When a Zn atom (bonded to 5 O at 1.99 to 2.27 Å) (the higher in coupling of 2 such) in amorphous In-Ga-Zn-O (In:Ga:Zn = 5:1:6) (undefected host, quenched structure no. 6) is calculated with LAK on r2SCAN geometries (remark: such values missed their lab check; a learned potential made the glass), the ⁶⁷Zn C_Q is 14.4 MHz.

When a Zn atom (bonded to 4 O; 2.35 Å from the defect) at interstitial H (charge +1; as a hydroxyl; nearest metals Zn at 2.3 Å, Zn at 2.4 Å, Zn at 2.6 Å, In at 2.8 Å and Zn at 3.0 Å) in amorphous In-Ga-Zn-O (In:Ga:Zn = 5:1:3) is calculated with r2SCAN (remark: such values missed their lab check; a learned potential made the glass; the sign means little, as η is near 1), the ⁶⁷Zn C_Q is -21.8 MHz and the η (EFG) is 0.90.

We ran LAK on r2SCAN geometries on a Zn atom (bonded to 4 O at 1.99 to 2.04 Å) in a-InZnO (In:Zn = 1:5) (undefected host, quenched structure no. 6) (remark: such values missed their lab check; a learned potential made the glass) and found that its ⁶⁷Zn C_Q is -13.2 MHz.

When a Zn atom (bonded to 4 O; 3.83 Å from the defect) at interstitial H (charge +1; as a hydroxyl; nearest metals Zn at 2.5 Å, Zn at 2.5 Å, Ga at 2.7 Å, Zn at 2.9 Å and Zn at 3.3 Å) in a-GaZnO (Ga:Zn = 1:5) is calculated with r2SCAN (remark: such values missed their lab check; a learned potential made the glass; the sign means little, as η is near 1), the ⁶⁷Zn C_Q is -17.7 MHz and the η (EFG) is 0.94.

When a Zn atom (bonded to 4 O at 1.93 to 2.04 Å) in amorphous In-Ga-Zn-O (In:Ga:Zn = 2:1:3) (undefected host, quenched structure no. 6) is calculated with r2SCAN with semicore states (remark: such values missed their lab check; a learned potential made the glass; the sign means little, as η is near 1), the ⁶⁷Zn C_Q is 26.7 MHz.

When a Zn atom (bonded to 4 O at 2.00 to 2.05 Å) in a-GaZnO (Ga:Zn = 1:2) (undefected host, quenched structure no. 7) is calculated with r2SCAN with semicore states (remark: such values missed their lab check; a learned potential made the glass), the ⁶⁷Zn C_Q is -19.8 MHz.

When a Zn atom (bonded to 4 O at 1.87 to 2.23 Å) in amorphous In-Zn oxide (In:Zn = 1:2) (defect-free, quenched sample 7) is calculated with LAK on r2SCAN geometries (remark: such values missed their lab check; a learned potential made the glass; the sign means little, as η is near 1), the ⁶⁷Zn C_Q is -32.3 MHz.

We ran r2SCAN on a Zn atom (neighbours O at 1.98, 1.99, 2.01 and 2.01 Å; nearest metal Ga at 3.29 Å; 2.78 Å from the defect) at interstitial H (charge +1; as a hydroxyl; nearest metals Ga at 2.5 Å, In at 2.7 Å, Zn at 2.8 Å, Ga at 3.1 Å and In at 3.1 Å) in amorphous In-Ga-Zn oxide (In:Ga:Zn = 3:2:1) (remark: such values missed their lab check; a learned potential made the glass; includes a lasting rearrangement of the glass) and found that its ⁶⁷Zn C_Q is -11.5 MHz and its η (EFG) is 0.60.

When a Zn atom (bonded to 4 O; 3.89 Å from the defect) at interstitial H (charge -1; as a hydroxyl; nearest metals Ga at 2.3 Å, Zn at 2.4 Å, Zn at 2.6 Å, Zn at 2.7 Å and Zn at 2.9 Å) in a-GaZnO (Ga:Zn = 1:1) is calculated with r2SCAN (remark: such values missed their lab check; a learned potential made the glass; metals trap two of the electrons), the ⁶⁷Zn C_Q is 24.2 MHz and the η (EFG) is 0.17.

When a Zn atom (bonded to 5 O; 2.67 Å from the defect) at an O vacancy holding one H (charge -1; as H on metal; the missing O was bonded to 2 In and 1 Ga; nearest metals In at 2.0 Å, In at 2.1 Å, Ga at 2.1 Å, Zn at 2.7 Å and Zn at 3.2 Å) in amorphous In-Ga-Zn-O (In:Ga:Zn = 2:1:1) is calculated with LAK on r2SCAN geometries (remark: such values missed their lab check; a learned potential made the glass; it may ionize in a larger cell; metals trap two of the electrons, and in HSE06 such forms are almost never as stable as charge +1), the ⁶⁷Zn C_Q is -3.5 MHz.

When a Zn atom (bonded to 5 O; 2.41 Å from the defect) at interstitial H (charge +1; as a hydroxyl; nearest metals Zn at 2.4 Å, Zn at 2.4 Å, Zn at 2.4 Å, Zn at 2.6 Å and In at 2.7 Å) in amorphous In-Ga-Zn-O (In:Ga:Zn = 1:1:4) is calculated with r2SCAN (remark: such values missed their lab check; a learned potential made the glass; includes a lasting rearrangement of the glass), the ⁶⁷Zn C_Q is 14.1 MHz and the η (EFG) is 0.43.

When a Zn atom (neighbours O at 1.92, 1.93 and 1.94 Å; nearest metal In at 2.83 Å; 2.1 Å from the defect) at an O vacancy (charge +2; the missing O was bonded to 2 In and 2 Zn; nearest metals Zn at 2.1 Å, In at 2.4 Å, Zn at 2.5 Å, In at 2.7 Å and In at 3.2 Å) in a-InZnO (In:Zn = 2:1) is calculated with r2SCAN (remark: such values missed their lab check; a learned potential made the glass), the ⁶⁷Zn C_Q is 46.4 MHz and the η (EFG) is 0.24.

When a Zn atom (bonded to 4 O at 1.86 to 2.25 Å) in amorphous In-Ga-Zn oxide (In:Ga:Zn = 1:3:6) (defect-free, quenched sample 8) is calculated with LAK on r2SCAN geometries (remark: such values missed their lab check; a learned potential made the glass; the sign means little, as η is near 1), the ⁶⁷Zn C_Q is 34.9 MHz.

We ran HSE06 on r2SCAN geometries on a Zn atom (bonded to 4 O; 3.15 Å from the defect) at an O vacancy (charge +2; the missing O was bonded to 2 Ga and 1 Zn; nearest metals Zn at 1.7 Å, Ga at 2.2 Å, Ga at 2.6 Å, Ga at 3.1 Å and Zn at 3.1 Å) in a-GaZnO (Ga:Zn = 2:1) (remark: such values missed their lab check; a learned potential made the glass; includes a lasting rearrangement of the glass) and found that its ⁶⁷Zn C_Q is -23.7 MHz.

We ran r2SCAN on a Zn atom (bonded to 4 O; 2.44 Å from the defect) at interstitial H (charge +1; as a hydroxyl; nearest metals Zn at 2.4 Å, Zn at 2.4 Å, Zn at 2.6 Å, In at 2.6 Å and In at 2.9 Å) in amorphous In-Zn oxide (In:Zn = 1:3) (remark: such values missed their lab check; a learned potential made the glass) and found that its ⁶⁷Zn C_Q is 19.6 MHz and its η (EFG) is 0.47.

When a Zn atom (bonded to 4 O; 3.35 Å from the defect) at interstitial H (charge +1; as a hydroxyl; nearest metals In at 2.5 Å, Zn at 2.5 Å, Zn at 2.5 Å, Ga at 2.8 Å and Zn at 3.1 Å) in amorphous InGaZnO$_{4}$ is calculated with HSE06 on r2SCAN geometries (remark: such values missed their lab check; a learned potential made the glass), the ⁶⁷Zn C_Q is -31.1 MHz.

We ran HSE06 on r2SCAN geometries on a Zn atom (neighbours O at 1.96, 2.05, 2.12 and 2.30 Å; H at 1.74 Å; nearest metal Zn at 2.82 Å; 1.74 Å from the defect) at an O vacancy holding one H (charge +1; as H on metal; the missing O was bonded to 2 In and 1 Zn; nearest metals Zn at 1.9 Å, In at 2.2 Å, In at 2.5 Å, Zn at 3.2 Å and In at 3.2 Å) in amorphous In-Zn oxide (In:Zn = 5:1) (remark: such values missed their lab check; a learned potential made the glass) and found that its ⁶⁷Zn C_Q is -12.9 MHz and its η (EFG) is 0.56.

When a Zn atom (bonded to 4 O; 3.94 Å from the defect) at an O vacancy holding one H (charge +1; as H on metal; the missing O was bonded to 2 In and 1 Ga; nearest metals Ga at 1.9 Å, In at 2.3 Å, In at 2.3 Å, Zn at 3.0 Å and In at 3.7 Å) in amorphous In-Ga-Zn oxide (In:Ga:Zn = 1:2:1) is calculated with r2SCAN (remark: such values missed their lab check; a learned potential made the glass), the ⁶⁷Zn C_Q is 13.1 MHz and the η (EFG) is 0.44.

We ran r2SCAN with semicore states on a Zn atom (bonded to 3 O at 1.82 to 1.97 Å) in amorphous In-Ga-Zn-O (In:Ga:Zn = 1:3:2) (undefected host, quenched structure no. 8) (remark: such values missed their lab check; a learned potential made the glass) and found that its ⁶⁷Zn C_Q is 48.0 MHz.

We ran LAK on r2SCAN geometries on a Zn atom (bonded to 5 O at 1.92 to 2.27 Å) in amorphous Ga-Zn oxide (Ga:Zn = 5:1) (defect-free, quenched sample 7) (remark: such values missed their lab check; a learned potential made the glass; the sign means little, as η is near 1) and found that its ⁶⁷Zn C_Q is 16.6 MHz.

We ran r2SCAN with semicore states on a Zn atom (bonded to 4 O at 1.91 to 1.99 Å) in amorphous In-Ga-Zn-O (In:Ga:Zn = 2:3:1) (undefected host, quenched structure no. 4) (remark: such values missed their lab check; a learned potential made the glass) and found that its ⁶⁷Zn C_Q is 5.3 MHz.

When a Zn atom (bonded to 4 O; 3.27 Å from the defect) at interstitial H (charge -1; as a hydroxyl; nearest metals Zn at 2.5 Å, Zn at 2.6 Å, Ga at 2.7 Å, In at 2.9 Å and Zn at 3.0 Å) in amorphous In-Ga-Zn oxide (In:Ga:Zn = 1:1:2) is calculated with HSE06 on r2SCAN geometries (remark: such values missed their lab check; a learned potential made the glass; metals trap two of the electrons, and in HSE06 such forms are almost never as stable as charge +1; includes a lasting rearrangement of the glass), the ⁶⁷Zn C_Q is 22.6 MHz.

We ran HSE06 on r2SCAN geometries on a Zn atom (bonded to 4 O; 3.22 Å from the defect) at interstitial H (charge -1; as a hydroxyl; nearest metals Zn at 2.3 Å, In at 2.5 Å, Zn at 2.5 Å, Zn at 2.7 Å and In at 3.0 Å) in amorphous In-Zn oxide (In:Zn = 1:1) (remark: such values missed their lab check; a learned potential made the glass; it may ionize in a larger cell; metals trap two of the electrons, and in HSE06 such forms are almost never as stable as charge +1; includes a lasting rearrangement of the glass) and found that its ⁶⁷Zn C_Q is 14.4 MHz.